DFT results

| formula | case | theory | remark | result |
|---|---|---|---|---|
| pair of neutral He and Rh atoms in vacuum | lowest electronic state found, unrestricted calculation | scalar-relativistic r²SCAN | spin-contaminated, so the true ground state's may differ | net number of unpaired spins (1.8 Å apart) 1 |
| pair of neutral Se and Pb atoms in vacuum | lowest electronic state found, unrestricted calculation | scalar-relativistic r²SCAN | - | net number of unpaired spins (1.5 Å apart) 0.00; net number of unpaired spins (1.6 Å apart) 0.00; net number of unpaired spins (1.8 Å apart) 0.00; net number of unpaired spins (2 Å apart) 0.00; net number of unpaired spins (2.2 Å apart) 0.00 |
| an isolated pair of neutral He and Mo atoms | lowest electronic state found, spin-unrestricted | scalar-relativistic LDA | unlike r2SCAN's | net number of unpaired spins (0.4 Å apart) 2; net number of unpaired spins (0.7 Å apart) 0.00; net number of unpaired spins (0.8 Å apart) 0.00; net number of unpaired spins (0.9 Å apart) 2; net number of unpaired spins (1.4 Å apart) 4; net number of unpaired spins (1.5 Å apart) 4 |
| pair of neutral Ba and La atoms in vacuum | lowest electronic state found, unrestricted calculation | scalar-relativistic ωB97M-V | unlike r2SCAN's | net number of unpaired spins (2.6 Å apart) 1; net number of unpaired spins (2.8 Å apart) 3 |
| pair of neutral Pd and La atoms in vacuum | lowest electronic state found, unrestricted calculation | scalar-relativistic r²SCAN | - | net number of unpaired spins (0.8 Å apart) 3; net number of unpaired spins (0.9 Å apart) 1; net number of unpaired spins (1 Å apart) 1; net number of unpaired spins (1.1 Å apart) 1; net number of unpaired spins (1.2 Å apart) 1; net number of unpaired spins (1.3 Å apart) 1 |
| an isolated pair of neutral Rb and Sr atoms | lowest electronic state found, spin-unrestricted | scalar-relativistic r²SCAN | - | net number of unpaired spins (2.4 Å apart) 1; net number of unpaired spins (2.6 Å apart) 1; net number of unpaired spins (2.8 Å apart) 1; net number of unpaired spins (3 Å apart) 1; net number of unpaired spins (3.25 Å apart) 1; net number of unpaired spins (3.5 Å apart) 1 |
| pair of neutral Ar and As atoms in vacuum | lowest electronic state found, unrestricted calculation | scalar-relativistic Hartree-Fock | unlike r2SCAN's | net number of unpaired spins (0.3 Å apart) 1 |
| pair of neutral Hf and Ir atoms in vacuum | lowest electronic state found, unrestricted calculation | scalar-relativistic PBE0 | unlike r2SCAN's | net number of unpaired spins (0.6 Å apart) 3; net number of unpaired spins (0.9 Å apart) 1 |
| an isolated pair of neutral S and Ag atoms | lowest electronic state found, spin-unrestricted | scalar-relativistic r²SCAN | - | net number of unpaired spins (1.2 Å apart) 1; net number of unpaired spins (1.3 Å apart) 1; net number of unpaired spins (1.4 Å apart) 1; net number of unpaired spins (1.5 Å apart) 1; net number of unpaired spins (1.6 Å apart) 1; net number of unpaired spins (1.8 Å apart) 1 |
| pair of neutral Ag and Hf atoms in vacuum | lowest electronic state found, unrestricted calculation | scalar-relativistic r²SCAN | - | net number of unpaired spins (0.4 Å apart) 3; net number of unpaired spins (0.45 Å apart) 5; net number of unpaired spins (0.5 Å apart) 5; net number of unpaired spins (0.6 Å apart) 5; net number of unpaired spins (0.7 Å apart) 5; net number of unpaired spins (0.8 Å apart) 3 |
| an isolated pair of neutral P and Co atoms | lowest electronic state found, spin-unrestricted | scalar-relativistic LDA | unlike r2SCAN's | net number of unpaired spins (1.2 Å apart) 0.00; net number of unpaired spins (1.6 Å apart) 0.00; net number of unpaired spins (1.8 Å apart) 0.00; net number of unpaired spins (2 Å apart) 2 |
| pair of neutral Be and N atoms in vacuum | lowest electronic state found, unrestricted calculation | scalar-relativistic r²SCAN | spin-contaminated, so the true ground state's may differ | net number of unpaired spins (1.3 Å apart) 1 |
| an isolated pair of neutral K and Re atoms | lowest electronic state found, spin-unrestricted | scalar-relativistic CCSD(T) | unlike r2SCAN's | net number of unpaired spins (0.9 Å apart) 0.00; net number of unpaired spins (1.5 Å apart) 2; net number of unpaired spins (1.6 Å apart) 2; net number of unpaired spins (1.8 Å apart) 2 |
| pair of neutral O and Xe atoms in vacuum | lowest electronic state found, unrestricted calculation | scalar-relativistic r²SCAN | - | net number of unpaired spins (0.5 Å apart) 0.00; net number of unpaired spins (0.6 Å apart) 0.00; net number of unpaired spins (0.7 Å apart) 0.00; net number of unpaired spins (0.8 Å apart) 0.00; net number of unpaired spins (0.9 Å apart) 0.00; net number of unpaired spins (1 Å apart) 0.00 |
| an isolated pair of neutral Re and Bi atoms | lowest electronic state found, spin-unrestricted | scalar-relativistic CCSD(T) | unlike r2SCAN's | net number of unpaired spins (1.5 Å apart) 0.00; net number of unpaired spins (1.8 Å apart) 2 |
| an isolated pair of neutral Ar and Bi atoms | lowest electronic state found, spin-unrestricted | scalar-relativistic Hartree-Fock | unlike r2SCAN's | net number of unpaired spins (0.6 Å apart) 5; net number of unpaired spins (2.4 Å apart) 3 |